Simulation summary

formula; space group; case; lab value; theory; remark; result
PtAg; -; (10-11)-oriented slab, ~9 Å slab cut parallel to the {20-21} planes of the hexagonal parent structure; -; r2SCAN meta-GGA; -; calculated Eg 0.00 eV
MgZn2S2Se; Cm, No. 8; -; -; DD-RSH-CAM; -; "calculated largest spacing between adjacent energy levels near the Fermi level 3.918 eV; calculated HOMO-LUMO gap 3.918 eV"
HBiSe2O6; Cmc21, No. 36; 2D slab, 3L; -; HSE12; -; calculated Eg 3.86 eV
IrRhZnSn (110) surface; F-43m, No. 216; 8.8 Å thick film; -; HSEsol; -; calculated Eg 0.00 eV
V2W5 (001) surface; C2/m, No. 12; 6.9 Å thick film; -; HSE06 hybrid DFT; -; workfunction 3.90 eV
Au5CuSn6 (10-10) surface; P-31m, No. 162; 6.4 Å thick film; -; HSE06 hybrid DFT; -; density of states within about 0.2 eV of the Fermi energy 0.478 states/eV per atom
chalcopyrite LiGaTe2; -; -; -; DFT-LDA; -; electron effective mass 0.47 m_0
YFeIrSi2 (100) surface; I-4m2, No. 119; 8.0 Å thick film; -; HSE06 hybrid DFT; -; "density of states within about 0.2 eV of the Fermi energy 0.370 states/eV per atom; spin polarization P close to the Fermi level 21.87 %; highest spin magnetic moment among all atomic sites 2.970 μB"
RuCoNi2 (10-10) surface; R-3m, No. 166; 6.6 Å thick film; -; HSE06 hybrid DFT; -; net magnetization 1.26 Bohr magnetons per atom
PbS (010) surface; P21/m, No. 11; 4.0 Å thick film; bulk PbS (Fm-3m): band gap 0.42 eV (300 K); WC; -; calculated Eg 1.58 eV
cubic perovskite BaNbO3; Pm-3m; Y substituting for Ba, 1 in 8; -; optPBE-vdW; doubtful: it includes the strain energy of another functional's geometry; ΔE_sub 1.68 eV
CuZnGaSe3; Cm; (010) surface, 4.0 Å film; -; HSE06 hybrid DFT; -; calculated Eg 2.65 eV
Ag4Al5; P-1; (100) surface, 8.1 Å film; -; HSE12; doubtful: it includes the strain energy of another functional's geometry; E_surf 0.96 J m-2
CaY3Ni8; Cm; Zn substituting for Ni (site 3 of 4), 1 in 24; -; HSE06 hybrid DFT; -; density of states within about 0.4 eV of the Fermi energy 0.411 states/eV per atom
MgAg5Ga6 (010) surface; C2/m, No. 12; 13.2 Å thick film; -; DFT (PBEsol); -; density of states within about 0.2 eV of the Fermi energy 0.373 states/eV per atom
Ir8Rh (100) surface; I4/mmm, No. 139; 16.2 Å thick film; -; r2SCAN meta-GGA; -; "mean NN distance 2.648 angstrom; film thickness (nucleus to nucleus) 14.66 angstrom; minimum distance between any two atoms 2.592 angstrom"
La2Au3GaAl4; P-4m2; neutral Al-on-La antisite, 30-atom cell, from the pure elements; -; DFT (PBEsol); -; formation energy 3.54 eV
LaAg9Zn3; P-1, No. 2; Mg_Ag center (10-fold site), 1/18 substitution; -; r2SCAN meta-GGA; -; ΔE_sub -0.23 eV
Sc3Co2Ga; P4/mmm, No. 123; Ni_Co center, 1/8 substitution; -; HSE06 hybrid DFT; doubtful; ΔE_sub -0.14 eV
In3Al3As5Sb; P3m1, No. 156; -; -; r2SCAN meta-GGA; -; "calculated largest spacing between adjacent energy levels near the Fermi level 0.638 eV; calculated HOMO-LUMO gap 0.638 eV"
NaCN4H3O; Pmma, No. 51; P_C center, 1/4 substitution; -; MS-B86bl; -; "net spin magnetic moment per cell 0.999 μB; highest spin magnetic moment among all atomic sites 0.215 μB"
Zn2Al3; P-3m1; Ga substituting for Al (next to 6 Al and 6 Zn), 1 in 21; -; r2SCAN meta-GGA; -; "unit-cell edge length a 2.774 angstrom; c lattice constant 11.64 angstrom; mean distance between the dopant and its 12 nearest neighbours 2.801 angstrom; relative variation of the volume per atom 0.393 %"
Ga2TeSe; C2/m, No. 12; 2D slab, 2L; -; rVV10; -; ionization potential 5.29 eV
Cd2SnO4; Pbam; Re substituting for Sn, 1 in 4; -; r2SCAN meta-GGA; -; "unit-cell edge length a 5.572 angstrom; lattice constant b 9.943 angstrom; c lattice constant 3.194 angstrom; mean distance between the dopant and its 6 nearest neighbours 2.039 angstrom; relative variation of the volume per atom -0.348 %"
YVO3; Pnma, No. 62; -; -; PBEsol+DMFT; -; "long-time d-shell moment in the paramagnet (maximum over sites) 1.918 μB; instantaneous d-shell moment (maximum over sites) 2.136 μB"
H2P2ZrO6; -; F_O center in a sheet, 1/18 substitution; -; DFT-LDA; doubtful: it includes the strain energy of another functional's geometry; ΔE_sub 2.92 eV
ZrPd2Cu; Pmmn, No. 59; Ta_Zr center, 1/8 substitution; -; r2SCAN meta-GGA; -; density of states within about 0.4 eV of the Fermi energy 0.406 states/eV per atom
TaMoSi; Ima2; (010) surface, 12.0 Å film; -; HSE06 hybrid DFT; -; density of states within about 0.2 eV of the Fermi energy 0.458 states/eV per atom
ScMnGe (10-10) surface; P-62m, No. 189; 11.3 Å thick film; -; DFT (PBEsol); -; "mean NN distance 2.552 angstrom; film thickness (nucleus to nucleus) 10.12 angstrom; minimum distance between any two atoms 2.435 angstrom"
NaFeO2; Pc, No. 7; Cl_O center (site 2 of 2), 1/16 substitution; -; HSE12s; -; "calculated largest spacing between adjacent energy levels near the Fermi level 2.891 eV; calculated HOMO-LUMO gap 2.891 eV; net spin magnetic moment per cell 1 μB; highest spin magnetic moment among all atomic sites 4.047 μB"
Ag3In4Sn; P3m1, No. 156; Pb_In center (next to 3 Ag and 9 In), 1/16 substitution; -; DFT (PBEsol); -; ΔE_sub 0.25 eV
NbW3CoNi3Ge4; Pm, No. 6; -; -; HSE06 hybrid DFT; -; volume 13.4 Å^3/atom